Within DFT-r2SCAN, SrCu4Sn2 (I4/mcm) is found to have an average DOS within approximately ±0.4 eV of the Fermi level of 0.276 states/eV per atom.